Computed values

Crystal, Space group, System, Functional, Theoretical band-gap energy [eV], expt.
Sn3Sb2Se3Te3, C2/m, -, DFT-HSE06, 0.00, -
ScInSe3, R3m, on the lattice of YInSe3, HSE06+D3(BJ), 1.51, -
WV2C, Cmcm, -, DFT-PBEsol, 0.00, -
RbMg3CdP3, Pmm2, constrained to the CsMg3CdP3 lattice, DFT-HSE06, 1.90, -
Hf4FeZn, P4/mmm, -, r²SCAN-L, 0.00, -
Cu4P3S4, P-1, "(001)-plane biaxial strain: -2.4%, cell clamped out of plane", B1WC, 2.07, -
Cu4Ca2SiGeS8, Amm2, -, HSE12s, 2.75, -
SrSc2TiO6, P4/mmm, -, GW (G0W0 from PBEsol), 0.86, -
Rb2LiI3Br6, C2/m, -, DFT-HSE06, 2.94, -
CH6F6N3As, R-3m, at p = 6 GPa, DFT-PBEsol, 2.90, -
Y4SiGeTe2, P2/m, -, MS-PBEl, 0.00, -
ZrTaSn2Se8, P2/m, -, HSE06+D3(BJ), 0.00, -
C2H6Zn, P21/c, -, r²SCAN+D3(BJ), 4.71, -
Sc2MnCuGa4, Amm2, -, DFT-PBEsol, 0.00, -
AgAlS2, P3m1, -0.5% uniaxial strain along [11-20], DFT-HSE06, 2.85, "unstrained AgAlS2 (chalcopyrite, I-42d): band gap 3.13 eV"
TiMo2, P63/mmc, -, DFT-r2SCAN, 0.00, -
Cu2InBi3, Amm2, -, DFT-r2SCAN, 0.00, -
SnSeO, P31, -, DFT-r2SCAN, 1.48, -
Cd4ZnSTe4, R3m, -, OFR2, 0.50, -
Ta2NbW5, Cmmm, -, DFT-HSE06, 0.00, -
Hg2MgSTe2, I-4m2, "biaxial ε_∥ = +0.5%, (110) plane", B3PW91, 1.26, -
In3Al3Sb2As4, P3m1, -, DFT-r2SCAN, 0.52, -
X2-Sc2SiO5, C2/c, +0.75% biaxial strain in the (001) plane, GW (G0W0 from r²SCAN), 7.12, -
Cs4Cu2PSb, Amm2, -, DFT-HSE06, 1.77, -